Computed values

HSE06 predicts that the Be-B pair (BeSi–BC) in 4H-SiC (P6_3mc) (4H polytype, charge 0, spin 1/2, on the hexagonal site of Si and the quasi-cubic site of C, about Cs symmetry, nucleus: Si with 4 C at 1.86 to 1.90 Å, 3.68 Å from the atom with the most spin, mean of 2 alike) (remark: this charge is never the stable one; probably depends on the cell's size; the isotropic part lacks core polarization) has an isotropic part of the ²⁹Si hyperfine tensor of 10.9 MHz and an A_dip(²⁹Si) (A∥ = A_iso + 2A_dip) of -0.63 MHz.
r²SCAN on HSE06 geometries predicts that the Se-N pair (SeSi–NSi) in diamond cubic Si (Fd-3m) (charge 0, spin 1/2, about C3v symmetry, nucleus: Si with 4 Si at 2.36 Å, 5.88 Å from the atom with the most spin, mean of 6 alike) (remark: the cell is far too small for this state; sensitive to the k-mesh; the isotropic part lacks core polarization) has an isotropic part of the ²⁹Si hyperfine tensor of -14.5 MHz and an A_dip(²⁹Si) (A∥ = A_iso + 2A_dip) of -0.43 MHz.